Simulation summary

Calculations on the reaction O-H* + WF6 → O-WF5* + HF at a full inhibitor layer of (dimethylamino)trimethylsilane (bound by SiMe3(NMe2) + H* → SiC3H9* + C2H7N; 2.8 per nm²), less one molecule per cell, on amorphous SiO2 surface bearing 4.1 OH groups per nm² (cell footprint 1.45 nm²) with rev-vdW-DF2//r²SCAN+rVV10 (remark: not checked against measurements; one patch of a glass that a learned potential made; the slab has a lower form) yield a transition-state energy referenced to the reactants at infinite separation of 0.80 eV, a barrier height measured from the adsorbed state of 1.11 eV, a change in transition-state energy due to the inhibitor (inhibited − uninhibited, most favorable site on each) of 0.60 eV, a ΔEr for forming the adsorbed products from the non-interacting reactants of 0.30 eV and a reaction energy from the separated reactants to the separated products of 0.25 eV.
Calculations on the reaction Hf(NEtMe)4 → C12H31HfN4* + H* (by C-H scission; Hf(NEtMe)4 = tetrakis(ethylmethylamido)hafnium) at a full inhibitor layer of butanethiol (bound by BuSH → C4H9S* + ½ H2; 6.1 per nm²) on Cu (111), bare (cell footprint 1.48 nm²) with rev-vdW-DF2//r²SCAN+rVV10 (remark: not checked against measurements; a surface atom is drawn up, over an unknown barrier; from a constrained structure, not a true saddle) yield a transition-state energy referenced to the reactants at infinite separation of 2.88 eV, a barrier height measured from the adsorbed state of 3.41 eV and a change in transition-state energy due to the inhibitor (inhibited − uninhibited, most favorable site on each) of 3.64 eV.
With rev-vdW-DF2 on r²SCAN+rVV10 geometries, we obtain for the reaction Si-O + NH3 → Si-NH2 + H-O of one molecule with one Si-O bond in phosphosilicate glass (PSG) with P:Si = 1:8 (Si32P4O74 model) (for one representative 1.61 Å Si–O bond, attacked Si coordinated by 4 O, leaving O by 2 Si, Si–O–Si angle 156°) (remark: barely checked against measurements; the glass is a bond-switching model; probably about 0.2 eV too low, to judge by coupled cluster on molecules; the attacked bond doesn't fully break; a higher saddle may lie on the way) a ΔE‡ (relative to the separated gas molecule and glass) of 2.00 eV and a barrier height from the molecule's lowest-energy configuration adjacent to the bond of 2.00 eV.
With ωB97M-V//r²SCAN+rVV10, we obtain for the reaction HfCl4 → HfCl3* + Cl* on a-Al2O3 (F coverage: 7.2 nm⁻²) (cell footprint 1.11 nm²) (remark: r2SCAN+rVV10 missed its lab check on barriers; an unconfirmed saddle; one patch of a glass that a learned potential made; the slab has a lower form) a transition-state energy referenced to the reactants at infinite separation of -1.51 eV.
Calculations on the reaction Ru(dmbd)(CO)3 → C9H9O3Ru* + H* (by C-H scission; Ru(dmbd)(CO)3 = tricarbonyl(2,3-dimethylbutadiene)ruthenium) at a full inhibitor layer of bis(dimethylamino)dimethylsilane (bound by SiMe2(NMe2)2 → SiC6H17N2* + ½ H2; 1.9 per nm²) on Ru (0001), bare (cell footprint 1.57 nm²) with optB88-vdW//r²SCAN+rVV10 (remark: not checked against measurements; an unconfirmed saddle; the inhibitors move aside, over an unknown barrier) yield a transition-state energy referenced to the reactants at infinite separation of 0.74 eV, a barrier height measured from the adsorbed state of 1.43 eV and a change in transition-state energy due to the inhibitor (inhibited − uninhibited, most favorable site on each) of 3.61 eV.
With HSE06-D3(BJ)//r²SCAN+rVV10, we obtain for the reaction Mo(CO)6 → Mo(CO)5* + CO at a full inhibitor layer of trichloro(propyl)silane (bound by Si(nPr)Cl3 + H* → SiC3H7Cl2* + HCl; 2.6 per nm²) on NH2/NH-terminated amorphous Si3N4 (4.3 NH2/nm², 4.3 NH/nm²) (cell footprint 1.16 nm²) (remark: not checked against measurements; its edge-sharing tetrahedra may be unusually reactive; one patch of a glass that a learned potential made; the slab has a lower form) a transition-state energy referenced to the reactants at infinite separation of 1.83 eV, a barrier height measured from the adsorbed state of 2.49 eV, a change in transition-state energy due to the inhibitor (inhibited − uninhibited, most favorable site on each) of 1.34 eV, a ΔEr for forming the adsorbed products from the non-interacting reactants of 0.99 eV and a reaction energy from the separated reactants to the separated products of 1.02 eV.
Calculations on the reaction O-H* + HfCp2Cl2 → O-Hf(C5H5)2Cl* + HCl (HfCp2Cl2 = dichlorobis(cyclopentadienyl)hafnium) at a full inhibitor layer of (dimethylamino)trimethylsilane (bound by SiMe3(NMe2) + H* → SiC3H9* + C2H7N; 2.5 per nm²), less one molecule per cell, on amorphous HfO2 surface bearing 6.7 OH groups per nm² (cell footprint 1.19 nm²) with HSE06-D3(BJ)//r²SCAN+rVV10 (remark: not checked against measurements; from a constrained structure, not a true saddle; one patch of a glass that a learned potential made) yield a transition-state energy referenced to the reactants at infinite separation of 0.23 eV, a barrier height measured from the adsorbed state of 1.57 eV and a change in transition-state energy due to the inhibitor (inhibited − uninhibited, most favorable site on each) of 1.03 eV.
Calculations on the reaction HfCp(OMe)3 → Hf(C5H5)(OMe)2* + OMe* (HfCp(OMe)3 = (cyclopentadienyl)trimethoxohafnium) at a full inhibitor layer of acetic acid (bound by AcOH → C2H3O2* + ½ H2; 7.4 per nm²), less one molecule per cell, on W (110), bare (cell footprint 1.48 nm²) with optB88-vdW//r²SCAN+rVV10 (remark: not checked against measurements; from a constrained structure, not a true saddle; the inhibitors move aside, over an unknown barrier) yield a transition-state energy referenced to the reactants at infinite separation of 3.18 eV, a barrier height measured from the adsorbed state of 3.67 eV and a change in transition-state energy due to the inhibitor (inhibited − uninhibited, most favorable site on each) of 6.00 eV.